| crystal | space group | system | method | result |
|---|---|---|---|---|
| TaNbW2S4Se4 | P-6m2 | +1.6% biaxial strain in the (0001) plane, other dimensions held | PBE+D3(BJ) | average nearest-neighbor distance ⟨d$_{NN}$⟩ 2.512 Å; d$_{min}$(Se–first shell) 2.546 Å; maximum first-shell bond length around selenium 2.547 Å |
| Li$_{8}$GeO$_{6}$ | R-3, #148 | same cell size and shape as Li$_{8}$SnO$_{6}$ | PBEsol | average nearest-neighbor distance ⟨d$_{NN}$⟩ 1.952 Å; mean bond length between the Ge site and its 6 nearest neighbours 1.990 Å |
| MgZnSe$_{2}$ | P3m1, #156 | [11-20] axis strained by +2.25%, remaining dimensions unchanged | PBE | average nearest-neighbor distance ⟨d$_{NN}$⟩ 2.525 Å; d$_{min}$(Zn–first shell) 2.497 Å; maximum first-shell bond length around zinc 2.553 Å |
| Ge$_{2}$SiN$_{4}$ | I-42d, #122 | [100] axis strained by +3%, remaining dimensions unchanged | PBE | average nearest-neighbor distance ⟨d$_{NN}$⟩ 1.798 Å; d$_{min}$(Ge–first shell) 1.880 Å; maximum first-shell bond length around germanium 1.887 Å |
| Sc$_{4}$InN$_{5}$ | R-3m, #166 | ε$_{biax}$ = +1.6% in the (0001) plane, all other strains zero | PBE | average nearest-neighbor distance ⟨d$_{NN}$⟩ 2.292 Å; d$_{min}$(In–first shell) 2.352 Å; maximum first-shell bond length around indium 2.352 Å |
| RbAsF$_{6}$ | R-3, #148 | [0001] axis strained by -2.4%, remaining dimensions unchanged | PBE | average nearest-neighbor distance ⟨d$_{NN}$⟩ 1.928 Å; d$_{min}$(Rb–first shell) 2.995 Å; maximum first-shell bond length around rubidium 2.995 Å |
| LaVO$_{3}$ | R-3c, #167 | +3% shear, axes [11-20] and [1-100] | PBEsol | average nearest-neighbor distance ⟨d$_{NN}$⟩ 2.048 Å; d$_{min}$(V–first shell) 1.945 Å; maximum first-shell bond length around vanadium 1.998 Å |
| WMoO$_{6}$ | Amm2, #38 | ε$_{biax}$ = +3% in the (001) plane, all other strains zero | rev-vdW-DF2 | average nearest-neighbor distance ⟨d$_{NN}$⟩ 1.834 Å; d$_{min}$(W–first shell) 1.711 Å; maximum first-shell bond length around tungsten 1.988 Å |
| Sn$_{2}$GeSi | P3m1, #156 | ε$_{biax}$ = +1.5% in the (0001) plane, all other strains zero | PBE | average nearest-neighbor distance ⟨d$_{NN}$⟩ 2.671 Å; d$_{min}$(Sn–first shell) 2.657 Å; maximum first-shell bond length around tin 2.711 Å |
| HfZrNb$_{2}$Se$_{8}$ | - | sheet, same cell size and shape as HfZrTi$_{2}$Se$_{8}$ | PBEsol | average nearest-neighbor distance ⟨d$_{NN}$⟩ 2.609 Å; z$_{max}$ − z$_{min}$ of the atomic positions 3.299 Å; mean bond length between the Nb site and its 6 nearest neighbours 2.608 Å |
| RhPt | R-3m, #166 | ε$_{biax}$ = -4.5% in the (10-10) plane, all other strains zero | PBEsol | average nearest-neighbor distance ⟨d$_{NN}$⟩ 2.602 Å; d$_{min}$(Pt–first shell) 2.602 Å; maximum first-shell bond length around platinum 2.695 Å |
| NaLiNb$_{2}$O$_{6}$ | R3, #146 | ε$_{biax}$ = +1.6% in the (0001) plane, all other strains zero | PBE | average nearest-neighbor distance ⟨d$_{NN}$⟩ 1.988 Å; d$_{min}$(Li–first shell) 2.293 Å; maximum first-shell bond length around lithium 2.348 Å |
| InGaZnO$_{4}$ | R3m, #160 | [0001] axis strained by -3.6%, remaining dimensions unchanged | PBEsol | average nearest-neighbor distance ⟨d$_{NN}$⟩ 1.954 Å; d$_{min}$(Zn–first shell) 1.932 Å; maximum first-shell bond length around zinc 1.975 Å |
| In$_{3}$GaO$_{6}$ | R3, #146 | ε$_{biax}$ = -2.4% in the (0001) plane, all other strains zero | PBEsol | average nearest-neighbor distance ⟨d$_{NN}$⟩ 2.009 Å; d$_{min}$(O–first shell) 1.936 Å; maximum first-shell bond length around oxygen 2.229 Å |
| SnSiO$_{4}$ | P-42$_{1}$m, #113 | same cell size and shape as SnGeO$_{4}$ | PBE | average nearest-neighbor distance ⟨d$_{NN}$⟩ 1.881 Å; mean bond length between the Si site and its 6 nearest neighbours 1.895 Å |
| NaVOH$_{3}$ | P-1, #2 | same cell size and shape as NaNbOH$_{3}$ | PBE | average nearest-neighbor distance ⟨d$_{NN}$⟩ 1.887 Å; mean bond length between the V site and its 6 nearest neighbours 1.820 Å |
| AgO | P4$_{2}$/mmc, #131 | ε$_{biax}$ = +1.5% in the (001) plane, all other strains zero | PBEsol | average nearest-neighbor distance ⟨d$_{NN}$⟩ 2.135 Å; d$_{min}$(Ag–first shell) 2.135 Å; maximum first-shell bond length around silver 2.135 Å |
| Mg10TlAl | C2 | on the lattice of Mg10TlIn | r²SCAN | average nearest-neighbor distance ⟨d$_{NN}$⟩ 3.107 Å; mean bond length between the Al site and its 12 nearest neighbours 3.134 Å |
| Zr$_{2}$Si | I4/mcm, #140 | ε$_{biax}$ = +4.5% in the (001) plane, all other strains zero | PBEsol | average nearest-neighbor distance ⟨d$_{NN}$⟩ 2.809 Å; d$_{min}$(Zr–first shell) 2.898 Å; maximum first-shell bond length around zirconium 3.651 Å |
| BaSrMg4Sb4 | P-3m1 | on the lattice of BaSrMg4Bi4 | PBE | average nearest-neighbor distance ⟨d$_{NN}$⟩ 3.074 Å; mean bond length between the Sb site and its 4 nearest neighbours 2.959 Å |
| AlPO$_{4}$ tridymite | P6$_{3}$mc, #186 | ε$_{biax}$ = +2.4% in the (0001) plane, all other strains zero | PBE | average nearest-neighbor distance ⟨d$_{NN}$⟩ 1.581 Å; d$_{min}$(Al–first shell) 1.761 Å; maximum first-shell bond length around aluminum 1.778 Å |
| Au3CuNi2Sn2 | Amm2 | -3.6% uniaxial strain along [100], other dimensions held | PBEsol | average nearest-neighbor distance ⟨d$_{NN}$⟩ 2.560 Å; d$_{min}$(Sn–first shell) 2.555 Å; maximum first-shell bond length around tin 2.871 Å |
| NbReS$_{2}$Se$_{2}$ | R3m, #160 | ε$_{biax}$ = +3% in the (0001) plane, all other strains zero | PBE+D3(BJ) | average nearest-neighbor distance ⟨d$_{NN}$⟩ 2.487 Å; d$_{min}$(S–first shell) 2.415 Å; maximum first-shell bond length around sulfur 2.476 Å |
| GeBiSbSe$_{4}$ | R3m, #160 | same cell size and shape as SnBiSbSe$_{4}$ | rev-vdW-DF2 | average nearest-neighbor distance ⟨d$_{NN}$⟩ 2.847 Å; mean bond length between the Ge site and its 3 nearest neighbours 2.698 Å |